a-Ga$_{2}$O$_{3}$, reaction Ga-O + H2 → Ga-H + H-O of one molecule with one Ga-O bond, for the bond that gave the lowest TS in the search; r²SCAN+rVV10 (remark: barely checked against measurements; a learned potential made the glass; probably about 0.2 eV too low, to judge by coupled cluster on molecules; the search is unsure in glasses with a metal; reducing the cations instead may be far more favourable); activation barrier (from the molecule's lowest state beside the bond) 0.30 eV